DFT results

When bismuth oxysulfide (space group Pnnm, No. 58) is calculated with DD-r2SCANH, the onset energy of strong light absorption (abs. coeff. 10/μm) is 2.699 eV, the 589 nm reflectivity is 31.57 %, the n(589 nm) is 3.564, the imaginary refractive index (589 nm) is 0.002, the n(193 nm) is 1.769 and the imaginary refractive index (193 nm) is 2.627. When GaNaTe₂ (space group P-4m2, No. 115) ((001) plane strained biaxially by -1%) is calculated with PBEsol, the onset energy of strong light absorption (abs. coeff. 10/μm) is 2.321 eV, the 589 nm reflectivity is 27.60 %, the n(589 nm) is 3.200, the imaginary refractive index (589 nm) is 0.197, the n(193 nm) is 1.445 and the imaginary refractive index (193 nm) is 2.157. When Ag₂HfRb₂Se₄ (space group C222, No. 21) is calculated with AK13, the onset energy of strong light absorption (abs. coeff. 10/μm) is 3.474 eV, the 589 nm reflectivity is 14.55 %, the n(589 nm) is 2.233, the imaginary refractive index (589 nm) is 0.000, the n(193 nm) is 1.774 and the imaginary refractive index (193 nm) is 0.932. We ran mTASK on BaCdO₂ (space group P4/nmm, No. 129) and found that its onset energy of strong light absorption (abs. coeff. 10/μm) is 4.103 eV, its 589 nm reflectivity is 10.06 %, its n(589 nm) is 1.929, its imaginary refractive index (589 nm) is 0.000, its n(193 nm) is 2.151 and its imaginary refractive index (193 nm) is 0.433. When Y2Sc2InN5 (space group Imm2) is calculated with SCAN+rVV10, the onset energy of strong light absorption (abs. coeff. 10/μm) is 2.138 eV, the 589 nm reflectivity is 30.69 %, the n(589 nm) is 3.424, the imaginary refractive index (589 nm) is 0.434, the n(193 nm) is 2.456 and the imaginary refractive index (193 nm) is 1.678. When CuCN (space group P6mm) (on the lattice of AuCN) is calculated with r2SCAN+D3(BJ), the onset energy of strong light absorption (abs. coeff. 10/μm) is 2.322 eV, the 589 nm reflectivity is 20.63 %, the n(589 nm) is 2.612, the imaginary refractive index (589 nm) is 0.342, the n(193 nm) is 2.151 and the imaginary refractive index (193 nm) is 0.772. As measured, unstrained CuCN (phase not stated) has a refractive index of 1.8 (at 589 nm, middle principal value). We ran TASK on H₄I₂NiO₂ (space group Pmna, No. 53) (at 2.5 GPa) and found that its onset energy of strong light absorption (abs. coeff. 10/μm) is 2.356 eV, its 589 nm reflectivity is 16.96 %, its n(589 nm) is 2.381, its imaginary refractive index (589 nm) is 0.194 and its imaginary refractive index (193 nm) is 0.058. We ran rev-vdW-DF2 on Cl₆IP (space group P-42₁m, No. 113) (at 4 GPa) and found that its onset energy of strong light absorption (abs. coeff. 10/μm) is 2.809 eV, its 589 nm reflectivity is 18.86 %, its n(589 nm) is 2.535, its imaginary refractive index (589 nm) is 0.001, its n(193 nm) is 2.096 and its imaginary refractive index (193 nm) is 0.823. When magnesium germanium phosphide (space group I-42d, No. 122) ((001) plane strained biaxially by +2%) is calculated with r2SCAN, the onset energy of strong light absorption (abs. coeff. 10/μm) is 2.487 eV, the 589 nm reflectivity is 31.26 %, the n(589 nm) is 3.536, the imaginary refractive index (589 nm) is 0.010, the n(193 nm) is 1.712 and the imaginary refractive index (193 nm) is 2.477. When Ca₂N₄SrW (space group Pmn2₁, No. 31) is calculated with r2SCANh, the onset energy of strong light absorption (abs. coeff. 10/μm) is 4.205 eV, the 589 nm reflectivity is 15.57 %, the n(589 nm) is 2.303, the imaginary refractive index (589 nm) is 0.000, the n(193 nm) is 2.163 and the imaginary refractive index (193 nm) is 1.135. When CaLa2PbO6 (space group R-3) is calculated with HSE06, the onset energy of strong light absorption (abs. coeff. 10/μm) is 4.901 eV, the 589 nm reflectivity is 11.06 %, the n(589 nm) is 1.997, the imaginary refractive index (589 nm) is 0.000, the n(193 nm) is 2.218 and the imaginary refractive index (193 nm) is 0.234. We ran HSE06+D3(BJ) on As₄CsN₃O₆ (space group P6/mmm, No. 191) and found that its onset energy of strong light absorption (abs. coeff. 10/μm) is 4.939 eV, its 589 nm reflectivity is 9.806 %, its n(589 nm) is 1.912, its imaginary refractive index (589 nm) is 0.000, its n(193 nm) is 2.115 and its imaginary refractive index (193 nm) is 1.011. We ran r2SCAN on F₅GaGe (space group C2/c, No. 15) (fixed SnGaF₅ cell) and found that its onset energy of strong light absorption (abs. coeff. 10/μm) is 5.030 eV, its 589 nm reflectivity is 5.635 %, its n(589 nm) is 1.623, its imaginary refractive index (589 nm) is 0.000, its n(193 nm) is 1.676 and its imaginary refractive index (193 nm) is 0.271. When N₂OSSb₂Th₄ (space group C222, No. 21) is calculated with HSE06, the onset energy of strong light absorption (abs. coeff. 10/μm) is 1.382 eV, the 589 nm reflectivity is 34.32 %, the n(589 nm) is 3.658, the imaginary refractive index (589 nm) is 0.762, the n(193 nm) is 1.681 and the imaginary refractive index (193 nm) is 1.892. We ran r2SCAN on ordered GeTe₀.₅S₁.₅ (space group C2, No. 5) (uniaxial ε_[010] = +1%, ε⊥ = 0) and found that its onset energy of strong light absorption (abs. coeff. 10/μm) is 2.489 eV, its 589 nm reflectivity is 25.61 %, its n(589 nm) is 3.049, its imaginary refractive index (589 nm) is 0.016, its n(193 nm) is 2.015 and its imaginary refractive index (193 nm) is 1.542. When Cd₂Se₂TeZn (space group P3m1, No. 156) is calculated with r2SCAN, the onset energy of strong light absorption (abs. coeff. 10/μm) is 2.662 eV, the 589 nm reflectivity is 23.57 %, the n(589 nm) is 2.867, the imaginary refractive index (589 nm) is 0.227, the n(193 nm) is 1.725 and the imaginary refractive index (193 nm) is 1.631. We ran r2SCAN+rVV10 on B₃InN₂P₂ (space group Pmm2, No. 25) ((010) plane strained biaxially by +1.5%) and found that its onset energy of strong light absorption (abs. coeff. 10/μm) is 1.031 eV, its 589 nm reflectivity is 32.56 %, its n(589 nm) is 3.003, its imaginary refractive index (589 nm) is 1.337, its n(193 nm) is 2.460 and its imaginary refractive index (193 nm) is 0.654. We ran PBEsol on Al₂LaO₆Sc (space group P-3m1, No. 164) (+0.5% [11-20] uniaxial strain) and found that its onset energy of strong light absorption (abs. coeff. 10/μm) is 4.217 eV, its 589 nm reflectivity is 13.32 %, its n(589 nm) is 2.149, its imaginary refractive index (589 nm) is 0.000, its n(193 nm) is 2.499 and its imaginary refractive index (193 nm) is 1.023. When nitrogen (space group Immm, No. 71) (at 4.5 GPa) is calculated with HSE06+D3, the onset energy of strong light absorption (abs. coeff. 10/μm) is 9.377 eV, the 589 nm reflectivity is 3.890 %, the n(589 nm) is 1.491, the imaginary refractive index (589 nm) is 0.000, the n(193 nm) is 1.606 and the imaginary refractive index (193 nm) is 0.000. Measurements on N2 (solid) at ambient pressure find a refractive index of 1.22 (4 K). We ran PBEsol on B₂GaIn₄P₇ (space group Imm2, No. 44) ((010) plane strained biaxially by +3%) and found that its onset energy of strong light absorption (abs. coeff. 10/μm) is 1.869 eV, its 589 nm reflectivity is 40.89 %, its n(589 nm) is 4.389, its imaginary refractive index (589 nm) is 0.812, its n(193 nm) is 1.192 and its imaginary refractive index (193 nm) is 2.508. When coesite (SiO2) (space group C2/c) (+2% biaxial strain in the (100) plane) is calculated with GW (G₀W₀@r2SCAN), the onset energy of strong light absorption (abs. coeff. 10/μm) is 10.52 eV, the 589 nm reflectivity is 4.006 %, the n(589 nm) is 1.500, the imaginary refractive index (589 nm) is 0.000, the n(193 nm) is 1.573 and the imaginary refractive index (193 nm) is 0.000. In experiments on unstrained SiO2 (coesite, monoclinic, C2/c), the refractive index is 1.599 (at 589 nm). We ran B3PW91 on ScB3N4 (space group Amm2) (Imm2 order) and found that its onset energy of strong light absorption (abs. coeff. 10/μm) is 2.283 eV, its 589 nm reflectivity is 22.65 %, its n(589 nm) is 2.816, its imaginary refractive index (589 nm) is 0.031 and its n(193 nm) is 2.553. When Sr3MoO6 (space group C2/m) (at 5 GPa) is calculated with GW (G₀W₀@r2SCAN), the onset energy of strong light absorption (abs. coeff. 10/μm) is 4.520 eV, the 589 nm reflectivity is 12.83 %, the n(589 nm) is 2.116, the imaginary refractive index (589 nm) is 0.000, the n(193 nm) is 1.457 and the imaginary refractive index (193 nm) is 0.841. We ran HSE06 on GeLiNaO₆Te (space group R3, No. 146) (fixed NaLiTiTeO₆ cell) and found that its onset energy of strong light absorption (abs. coeff. 10/μm) is 5.669 eV, its 589 nm reflectivity is 7.106 %, its n(589 nm) is 1.727, its imaginary refractive index (589 nm) is 0.000, its n(193 nm) is 2.005 and its imaginary refractive index (193 nm) is 0.397. When ordered CdS₀.₈Se₀.₂ (space group I4/m, No. 87) (-2% [001] uniaxial strain) is calculated with HSE03, the onset energy of strong light absorption (abs. coeff. 10/μm) is 3.042 eV, the 589 nm reflectivity is 25.66 %, the n(589 nm) is 3.053, the imaginary refractive index (589 nm) is 0.005, the n(193 nm) is 1.628 and the imaginary refractive index (193 nm) is 1.997. When N₂O₂Pt (space group R-3m, No. 166) (-2.4% [1-100] uniaxial strain) is calculated with HSE06+D3(BJ), the onset energy of strong light absorption (abs. coeff. 10/μm) is 3.929 eV, the 589 nm reflectivity is 14.27 %, the n(589 nm) is 2.214, the imaginary refractive index (589 nm) is 0.000, the n(193 nm) is 1.696 and the imaginary refractive index (193 nm) is 1.616. When Cu₃LiTe₄Zr (space group P-43m, No. 215) (+2.4% [001]/[110] shear strain) is calculated with r2SCAN-L, the onset energy of strong light absorption (abs. coeff. 10/μm) is 2.107 eV, the 589 nm reflectivity is 37.32 %, the n(589 nm) is 4.086, the imaginary refractive index (589 nm) is 0.458, the n(193 nm) is 2.051 and the imaginary refractive index (193 nm) is 2.023. When Al₅As₄InP₂ (space group P3m1, No. 156) (at 4 GPa) is calculated with r2SCAN, the onset energy of strong light absorption (abs. coeff. 10/μm) is 3.279 eV, the 589 nm reflectivity is 27.18 %, the n(589 nm) is 3.178, the imaginary refractive index (589 nm) is 0.000, the n(193 nm) is 1.634 and the imaginary refractive index (193 nm) is 2.884. When S₆SrW₂ (space group C2/m, No. 12) is calculated with PBEsol, the onset energy of strong light absorption (abs. coeff. 10/μm) is 0.965 eV, the 589 nm reflectivity is 32.82 %, the n(589 nm) is 3.025, the imaginary refractive index (589 nm) is 1.345, the n(193 nm) is 1.739 and the imaginary refractive index (193 nm) is 1.792. When O₁₂PbSnSr₈ (space group R-3, No. 148) (+2% [11-20] uniaxial strain) is calculated with DD-r2SCANH, the onset energy of strong light absorption (abs. coeff. 10/μm) is 5.333 eV, the 589 nm reflectivity is 8.949 %, the n(589 nm) is 1.854, the imaginary refractive index (589 nm) is 0.000, the n(193 nm) is 2.037 and the imaginary refractive index (193 nm) is 0.158. We ran HSE06 on MgPb₄SeTe₄ (space group I4/mmm, No. 139) and found that its onset energy of strong light absorption (abs. coeff. 10/μm) is 1.656 eV, its 589 nm reflectivity is 57.13 %, its n(589 nm) is 5.998, its imaginary refractive index (589 nm) is 2.644, its n(193 nm) is 1.335 and its imaginary refractive index (193 nm) is 1.420. We ran r2SCAN on AgCoF₆Rh (space group P312, No. 149) and found that its onset energy of strong light absorption (abs. coeff. 10/μm) is 2.202 eV, its 589 nm reflectivity is 15.45 %, its n(589 nm) is 2.259, its imaginary refractive index (589 nm) is 0.257 and its n(193 nm) is 2.267.